La₂Co₄GaGe₃ [P4̄m2, no. 115] by r²SCAN => ⟨q_Bader⟩(La) 1.52 e, ⟨q_Bader⟩(Co) -0.30 e, ⟨q_Bader⟩(Ga) -0.08 e, ⟨q_Bader⟩(Ge) -0.59 e